According to PBEsol on rescaled r2SCAN geometries, a freestanding 0.77 nm (100) film of NiSi [Pnma] (12 atomic layers, both faces Si-terminated and cut 0.87 Å above the next Ni layer, with 5.4 H atoms/nm² adsorbed in an ordered layer on the top face) (remark: this method missed its lab check on elements' work functions) has a work function (mean of the top and bottom faces) of 4.93 eV.
At the r2SCAN on rescaled PBEsol geometries level, a freestanding 1.2 nm (110) film of CoAl [Pm-3m] (6 atomic layers) (remark: this method missed its lab check on elements' work functions) shows a work function of 4.92 eV.
According to PBEsol on rescaled r2SCAN geometries, a free-standing 0.64 nm thick (0001) film of Ru [P63/mmc] (3 atomic layers, with 7.9 O atoms/nm² adsorbed in an ordered layer on the top face) (remark: this method missed its lab check on elements' work functions) has a work function (mean of the top and bottom faces) of 5.35 eV.
According to RPBE//r2SCAN+rVV10, S-adsorbed Mo(100) (θ = 2.5 S/nm², initially adsorbate-free surface) (0.79 nm² cell) (remark: r2SCAN+rVV10 missed its lab check on level shifts; r2SCAN+rVV10's magnetism here may be an artefact) has a work function of 3.86 eV and a change in work function from the unmodified surface of -0.05 eV.
According to rev-vdW-DF2, SiF on W(110) (1.14 nm² cell) has a work function (0.9 per nm²) of 5.31 eV, a mean Bader charge per adsorbate (0.9 per nm²) of -0.32 e, a work function (2.6 per nm²) of 5.83 eV, a mean Bader charge per adsorbate (2.6 per nm²) of -0.30 e, a work function (5.3 per nm²) of 6.17 eV and a mean Bader charge per adsorbate (5.3 per nm²) of -0.20 e.
At the r2SCAN+rVV10 level, initially bare Ir(111), after adsorbing 3.9 N per nm² (0.76 nm² cell) (remark: this method missed its lab check on level shifts) shows a work function of 5.88 eV and a change in work function from the unmodified surface of 0.23 eV.
At the RPBE on rescaled r2SCAN geometries level, a freestanding 0.66 nm (111) film of Rh [Fm-3m] (3 atomic layers, with 8 N atoms/nm² adsorbed in an ordered layer on the top face) (remark: this method missed its lab check on elements' work functions) shows a work function (mean of the top and bottom faces) of 5.39 eV.
At the rev-vdW-DF2 level, the OH-covered Si-terminated C49-TiSi2(021) surface (cell axes a < c < b) (1.36 nm² cell) (remark: the surface itself rearranges; may be far too high, as forms that rebuild the surface were set aside) shows a work function (13.3 per nm²) of 3.53 eV and a mean Bader charge per adsorbate (13.3 per nm²) of -0.81 e.
At the RPBE//r2SCAN+rVV10 level, Cl-adsorbed Cu(111) (θ = 9.1 Cl/nm², initially adsorbate-free surface) (0.66 nm² cell) (remark: r2SCAN+rVV10 missed its lab check on level shifts) shows a work function of 5.66 eV and a change in work function from the unmodified surface of 1.00 eV.
According to rev-vdW-DF2, an adlayer of CHC on the Al-terminated (100) surface of RuAl (1.07 nm² cell) has a work function (5.6 per nm²) of 3.71 eV, a mean Bader charge per adsorbate (5.6 per nm²) of -1.79 e, a work function (7.4 per nm²) of 3.71 eV, a mean Bader charge per adsorbate (7.4 per nm²) of -1.79 e, a work function (8.4 per nm²) of 3.25 eV and a mean Bader charge per adsorbate (8.4 per nm²) of -1.64 e.
According to r2SCAN+rVV10, a full inhibitor layer of trimethoxy(phenyl)silane (bound by SiPh(OMe)3 → SiC8H11O2* + CH3O*) on TiN(100) (clean surface) (1.78 nm² cell, 1.1 molecules per nm²) (remark: the full layer's count is a toss-up) has a work function of 2.24 eV.
At the rev-vdW-DF2 level, atomic carbon adsorbed as a layer on Si-terminated Mo3Si(110) (1.35 nm² cell) (remark: the surface itself rearranges; lies above a mixture of thinner and denser layers in rev-vdW-DF2) shows a work function (5.9 per nm²) of 4.91 eV, a mean Bader charge per adsorbate (5.9 per nm²) of -1.66 e, a work function (11.8 per nm²) of 4.80 eV and a mean Bader charge per adsorbate (11.8 per nm²) of -1.71 e.